hexagonal Zn3Li (0001) [P63/mmc, No. 194], 6.6 Å film
functional: DFT-PBEsol
remark: doubtful: it includes the strain energy of another functional's geometry
surface energy γ: 1.01 J/m²

monoclinic ordered W0.5Mo0.5Si2 (100) [C2/m, No. 12], 7.8 Å film
functional: DFT-PBEsol
surface energy γ: 2.67 J/m²

tetragonal TiTaC2 (110) [P4/mmm, No. 123], 10.9 Å film
functional: LDA (VWN)
remark: doubtful: it includes the strain energy of another functional's geometry
surface energy γ: 1.99 J/m²

zinc-blende aluminum nitride (110), 15.5 Å film
functional: CHGNet 0.3.0 (machine-learned potential)
surface energy γ: 1.64 J/m²

orthorhombic NbScSi2 (010) [Pmn21, No. 31], 13.9 Å film
functional: vdW-DF
remark: doubtful: it includes the strain energy of another functional's geometry
surface energy γ: 1.85 J/m²

FeB-type titanium monosilicide (001), 12.5 Å film
functional: DFT-PBEsol
remark: doubtful: it includes the strain energy of another functional's geometry
surface energy γ: 2.71 J/m²

rutile ruthenium dioxide (001), 4.6 Å film
functional: optB88-vdW
surface energy γ: 2.35 J/m²

tetragonal TiLaLiO4 (100) [P4/nmm, No. 129], 9.4 Å film
functional: DFT (LDA)
remark: doubtful: it includes the strain energy of another functional's geometry
surface energy γ: 1.11 J/m²

wurtzite MgO [P63mc], (11-20) surface, 6.6 Å film
functional: PET-OMAD-S (machine-learned potential)
surface energy γ: 1.47 J/m²
experimental value: MgO (Fm-3m): mean surface energy 1.04 J/m² (total surface energy, extrapolated to 0 K, heat of solution)

orthorhombic ordered Sc0.5Al0.5N (010) [Pmmn, No. 59], 10.9 Å film
functional: DFT-PBEsol
surface energy γ: 1.17 J/m²

tetragonal niobium nitride (NbN) [I41md, No. 109], (110) face, 4.1 Å film
functional: PET-OMat-S (machine-learned potential)
surface energy γ: 2.44 J/m²

vacancy-ordered double perovskite cesium hexachloroplumbate(IV), (110) face, 15.3 Å film
functional: MACE-MPA-0+D3(BJ) (machine-learned potential)
surface energy γ: 0.17 J/m²

rock-salt tantalum carbide (110), 4.7 Å film
functional: DFT-PBEsol
surface energy γ: 3.78 J/m²
experimental value: TaC (phase not stated): mean surface energy 1.29 J/m² (1373 K)

monoclinic hafnium diselenide (HfSe2) [P21/c, No. 14], (001) face, 9.7 Å film
functional: DFT-PBE
remark: doubtful: it includes the strain energy of another functional's geometry
surface energy γ: 0.60 J/m²

tetragonal nickel(II) sulfide (NiS) [P42/mmc, No. 131], (101) face, 8.5 Å film
functional: DFT-PBEsol
surface energy γ: 0.74 J/m²

Ga3P2As [Imm2], (010) surface, 11.8 Å film
functional: SCAN
remark: doubtful: it includes the strain energy of another functional's geometry
surface energy γ: 0.90 J/m²

tetragonal Ir2BaP2 (101) [I4/mmm, No. 139], 11.3 Å film
functional: PET-OMAD-S (machine-learned potential)
surface energy γ: 1.06 J/m²

orthorhombic CuCa2 (010) [Pnma, No. 62], 4.1 Å film
functional: DFT-r2SCAN
remark: doubtful: it includes the strain energy of another functional's geometry
surface energy γ: 0.67 J/m²

orthorhombic gallium niobate (GaNbO4) [Cmmm, No. 65], (010) face, 10.0 Å film
functional: DFT-PBE
remark: doubtful: it includes the strain energy of another functional's geometry
surface energy γ: 0.23 J/m²

marcasite-type osmium diphosphide (010), 8.8 Å film
functional: PET-MAD-S 1.6 (machine-learned potential)
surface energy γ: 2.20 J/m²

orthorhombic Ni3Hf2Si4 (110) [Cmce, No. 64], 4.8 Å film
functional: DFT-r2SCAN
surface energy γ: 2.04 J/m²

Ag2CuAl2 [Immm], (001) surface, 13.6 Å film
functional: revPBE+D3(BJ)
remark: doubtful: it includes the strain energy of another functional's geometry
surface energy γ: 2.07 J/m²

tetragonal ordered Sc0.5In0.5N (110) [P4/mmm, No. 123], 9.1 Å film
functional: revPBE
remark: doubtful: it includes the strain energy of another functional's geometry
surface energy γ: 0.71 J/m²

monoclinic BiSbSTe2 (010) [C2/m, No. 12], 8.4 Å film
functional: DFT-PBEsol
remark: doubtful: it includes the strain energy of another functional's geometry
surface energy γ: 0.31 J/m²

wurtzite InN [P63mc], (10-10) surface, 12.2 Å film
functional: r2SCAN+D3(BJ)
remark: doubtful: it includes the strain energy of another functional's geometry
surface energy γ: 1.61 J/m²

rhombohedral ordered Ga0.5Al0.5P0.5Sb0.5 (11-20) [R3m, No. 160], 8.3 Å film
functional: PET-OMat-S (machine-learned potential)
surface energy γ: 0.50 J/m²

orthorhombic ordered Sn0.5Si0.5O2 (010) [Cmmm, No. 65], 9.7 Å film
functional: MACE-MPA-0+D3(BJ) (machine-learned potential)
surface energy γ: 1.57 J/m²

KMo2AgC2 [P-6m2], (11-20) surface, 4.7 Å film
functional: PET-OMat-S (machine-learned potential)
surface energy γ: 1.00 J/m²

γ-lithium aluminate (001), 6.3 Å film
functional: DFT-PBE
surface energy γ: 1.51 J/m²

trigonal NbMnAs2 (10-10) [P-3m1, No. 164], 6.2 Å film
functional: DFT-PBE
surface energy γ: 1.00 J/m²

MgAgAs-type SnAuSc (110), 6.8 Å film
functional: DFT-PBEsol
surface energy γ: 1.45 J/m²

rhombohedral BiNaSeTe (11-20) [R3m, No. 160], 8.7 Å film
functional: SevenNet-0 (machine-learned potential)
surface energy γ: 0.25 J/m²